At the DFT-r2SCAN level, Cl diffusion along the coincidence interface of Ir(111) with N-terminated wurtzite AlN(000-1) (domain-matched at 4:3 surface unit cells, 30° twist, AlN carrying strains of 1% and 1%) (remark: this method missed its lab check; an idealized interface) shows a migration barrier of the Cl interstitial or interstitialcy (along [-101]) of 1.49 eV and a migration barrier of the Cl interstitial or interstitialcy (along [1-21]) of 1.49 eV.